Computed values

Ga<sub>3</sub>AlP<sub>2</sub>As<sub>2</sub> in No. 8, +1.5% uniaxial strain along [001], other dimensions held by DFT-PBE => average nearest-neighbor distance ⟨d<sub>NN</sub>⟩ 2.423 Å, shortest center-to-vertex distance in the Al coordination polyhedron 2.393 Å, longest Al–neighbour distance in the first coordination sphere 2.503 Å
Ti<sub>2</sub>CSi in No. 166, +1.5% biaxial strain in the (10-10) plane, other dimensions held by DFT-PBEsol => average nearest-neighbor distance ⟨d<sub>NN</sub>⟩ 2.259 Å, shortest center-to-vertex distance in the C coordination polyhedron 2.104 Å, longest C–neighbour distance in the first coordination sphere 2.116 Å
GeSiN<sub>2</sub>O in No. 8, +3% uniaxial strain along [010], other dimensions held by DFT-PBE => average nearest-neighbor distance ⟨d<sub>NN</sub>⟩ 1.734 Å, shortest center-to-vertex distance in the O coordination polyhedron 1.666 Å, longest O–neighbour distance in the first coordination sphere 1.787 Å
InAlN<sub>2</sub> in No. 156, +1% uniaxial strain along [0001], other dimensions held by DFT-PBEsol => average nearest-neighbor distance ⟨d<sub>NN</sub>⟩ 1.961 Å, shortest center-to-vertex distance in the In coordination polyhedron 2.102 Å, longest In–neighbour distance in the first coordination sphere 2.190 Å
hcp Mg in P63/mmc, +2.25% uniaxial strain along [11-20], other dimensions held by DFT-PBEsol => average nearest-neighbor distance ⟨d<sub>NN</sub>⟩ 3.168 Å, shortest center-to-vertex distance in the Mg coordination polyhedron 3.168 Å, longest Mg–neighbour distance in the first coordination sphere 3.252 Å
HfPtSe<sub>3</sub>Te in No. 156, +2% biaxial strain in the (0001) plane, other dimensions held by PBE+D3(BJ) => average nearest-neighbor distance ⟨d<sub>NN</sub>⟩ 2.649 Å, shortest center-to-vertex distance in the Te coordination polyhedron 2.639 Å, longest Te–neighbour distance in the first coordination sphere 2.639 Å
InAl<sub>3</sub>O<sub>6</sub> in No. 155, +2% biaxial strain in the (0001) plane, other dimensions held by DFT-PBEsol => average nearest-neighbor distance ⟨d<sub>NN</sub>⟩ 1.924 Å, shortest center-to-vertex distance in the In coordination polyhedron 2.106 Å, longest In–neighbour distance in the first coordination sphere 2.266 Å
HfTiN2Cl2, sheet, on the lattice of HfZrN2Cl2 by DFT-PBEsol => average nearest-neighbor distance ⟨d<sub>NN</sub>⟩ 2.255 Å, thickness t measured between outermost atomic centres 5.869 Å, average distance from the Ti site to its 4 nearest neighbors 2.064 Å
PdGeAs in F-43m, on the lattice of NiGeAs by DFT (LDA) => average nearest-neighbor distance ⟨d<sub>NN</sub>⟩ 2.463 Å, average distance from the Pd site to its 8 nearest neighbors 2.463 Å
GeGaSbTe<sub>4</sub>, free-standing 2D crystal by DFT-PBE => average nearest-neighbor distance ⟨d<sub>NN</sub>⟩ 2.898 Å, thickness t measured between outermost atomic centres 10.78 Å, a-axis lattice constant 4.178 Å, average distance from the Ga site to its 6 nearest neighbors 2.926 Å
Fe3NiO4 in Pmmm, +2% biaxial strain in the (001) plane, other dimensions held by DFT-PBEsol => average nearest-neighbor distance ⟨d<sub>NN</sub>⟩ 2.133 Å, shortest center-to-vertex distance in the O coordination polyhedron 2.122 Å, longest O–neighbour distance in the first coordination sphere 2.157 Å
PtBi in No. 194, on the lattice of PtSn by DFT-PBEsol => average nearest-neighbor distance ⟨d<sub>NN</sub>⟩ 2.731 Å, average distance from the Bi site to its 6 nearest neighbors 2.742 Å
S4VW, atomically thin sheet, strained +3% along both in-plane axes by DFT-PBE => average nearest-neighbor distance ⟨d<sub>NN</sub>⟩ 2.401 Å, thickness t measured between outermost atomic centres 2.990 Å, shortest center-to-vertex distance in the V coordination polyhedron 2.385 Å, longest V–neighbour distance in the first coordination sphere 2.417 Å
C15 SrPd<sub>2</sub> in No. 227, on the lattice of SrRh2 by DFT-PBEsol => average nearest-neighbor distance ⟨d<sub>NN</sub>⟩ 2.852 Å, average distance from the Pd site to its 6 nearest neighbors 2.697 Å
FePt in No. 221, on the lattice of FeNi by DFT-PBE => average nearest-neighbor distance ⟨d<sub>NN</sub>⟩ 2.469 Å, average distance from the Pt site to its 8 nearest neighbors 2.469 Å
AgCu<sub>5</sub>Sn<sub>2</sub> in No. 6, +1.5% uniaxial strain along [100], other dimensions held by DFT (LDA) => average nearest-neighbor distance ⟨d<sub>NN</sub>⟩ 2.602 Å, shortest center-to-vertex distance in the Ag coordination polyhedron 2.627 Å, longest Ag–neighbour distance in the first coordination sphere 2.983 Å
CuS in No. 194, on the lattice of CuSe by DFT-PBEsol => average nearest-neighbor distance ⟨d<sub>NN</sub>⟩ 2.285 Å, mean radius of the first coordination shell around the sulfur site 2.351 Å
orthorhombic MgSiN2 in Pna21, +4.5% shear strain between [010] and [001] by DFT (LDA) => average nearest-neighbor distance ⟨d<sub>NN</sub>⟩ 1.815 Å, shortest center-to-vertex distance in the N coordination polyhedron 1.718 Å, longest N–neighbour distance in the first coordination sphere 1.759 Å
B<sub>3</sub>NP<sub>2</sub> in No. 156, +1.5% uniaxial strain along [11-20], other dimensions held by DFT-PBE => average nearest-neighbor distance ⟨d<sub>NN</sub>⟩ 1.778 Å, shortest center-to-vertex distance in the P coordination polyhedron 1.884 Å, longest P–neighbour distance in the first coordination sphere 1.977 Å
ZrTi2VSi4 in Pmm2, on the lattice of TaTi2VSi4 by DFT-PBEsol => average nearest-neighbor distance ⟨d<sub>NN</sub>⟩ 2.548 Å, average distance from the Zr site to its 12 nearest neighbors 2.774 Å
TiYAl<sub>2</sub>O<sub>6</sub> in No. 164, +4.5% shear strain between [1-100] and [0001] by DFT-PBE => average nearest-neighbor distance ⟨d<sub>NN</sub>⟩ 1.931 Å, shortest center-to-vertex distance in the Al coordination polyhedron 1.857 Å, longest Al–neighbour distance in the first coordination sphere 1.915 Å
GeAs<sub>2</sub>S<sub>2</sub>Te<sub>2</sub> in No. 119, on the lattice of GeSb2S2Te2 by DFT-r2SCAN => average nearest-neighbor distance ⟨d<sub>NN</sub>⟩ 2.776 Å, average distance from the As site to its 6 nearest neighbors 2.847 Å
MnFe3 in P4/mmm, +2% biaxial strain in the (110) plane, other dimensions held by DFT-PBE => average nearest-neighbor distance ⟨d<sub>NN</sub>⟩ 2.483 Å, shortest center-to-vertex distance in the Fe coordination polyhedron 2.483 Å, longest Fe–neighbour distance in the first coordination sphere 2.483 Å
OsSe<sub>2</sub> in No. 58, on the lattice of FeSe2 by DFT-PBEsol => average nearest-neighbor distance ⟨d<sub>NN</sub>⟩ 2.344 Å, average distance from the Os site to its 6 nearest neighbors 2.357 Å